formula & case & method & remark & ferroelectric switching barrier [meV per formula unit] \\
\hline
polar orthorhombic (Pca21) HfO2 with Sc on 12.5% of the cation sites and Mo on 6.25% of the cation sites & stress-free, one quasi-random Hf26Sc4Mo2O64 cell, uniform polarization reversal with the polar and spacer layers swapping roles & r²SCAN+rVV10 & not checked against measurements; another path to the same state is lower & 58.8 \\